When LaPtGa2 (Cmmm) (-3% biaxial strain in the (010) plane) is calculated with DFT (r2SCAN), the longest center-to-vertex distance in the Pt coordination polyhedron is 2.999 angstrom and the strain along the (010) plane normal is 1.864 %.

We ran DFT (r2SCAN) on Pt3 V2 (Immm) (pressure: 6 GPa) and found that its longest center-to-vertex distance in the Pt coordination polyhedron is 2.776 angstrom and its volumetric change is -2.158 %.

When TaPtSi (Pnma) is calculated with DFT (r2SCAN), the longest center-to-vertex distance in the Pt coordination polyhedron is 2.493 angstrom.

When Mo1 Pt1 Si3 Ti1 (Amm2) is calculated with DFT-PBEsol, the longest center-to-vertex distance in the Pt coordination polyhedron is 2.366 angstrom.

When Ni3 Pt3 Ti2 (Pmmm) (uniaxial strain ε = +0.5% along [010]) is calculated with DFT (r2SCAN), the longest center-to-vertex distance in the Pt coordination polyhedron is 2.733 angstrom and the mean strain normal to the load axis is -0.168 %.

When Mn1 Pt7 (Cmmm) (+0.75% isotropic strain within the (001) plane) is calculated with DFT-PBEsol, the longest center-to-vertex distance in the Pt coordination polyhedron is 2.863 angstrom and the strain along the (001) plane normal is -0.979 %.

We ran DFT (r2SCAN) on Co1 Ni4 Pt1 W6 (Amm2) (-3% isotropic strain within the (100) plane) and found that its longest center-to-vertex distance in the Pt coordination polyhedron is 2.732 angstrom and its strain along the (100) plane normal is 1.927 %.

When Ag1 Au1 Pd2 Pt7 (Cm) (+0.5% isotropic strain within the (010) plane) is calculated with DFT (r2SCAN), the longest center-to-vertex distance in the Pt coordination polyhedron is 2.982 angstrom and the strain along the (010) plane normal is -0.784 %.

When Al1 La2 Pd4 Pt2 (C2/m) (uniaxial strain ε = +3.6% along [001]) is calculated with DFT (r2SCAN), the longest center-to-vertex distance in the Pt coordination polyhedron is 2.531 angstrom and the mean strain normal to the load axis is -1.105 %.